First-principles data

Crystal; Symmetry; System; Method; Remark; Result
Ga₂CdAs₂; Cmmm; pressure: 6 GPa; r²SCAN+D3(BJ); doubtful; density of states within about 0.2 eV of the Fermi level 0.349 states/eV per atom
V2S3Se; -; sheet, on the lattice of Sn2S3Se; PBE; -; "density of states within about 0.2 eV of the Fermi level 0.608 states/eV per atom; spin polarisation near the Fermi level 99.52 %; largest spin moment on one atom 1.290 μB"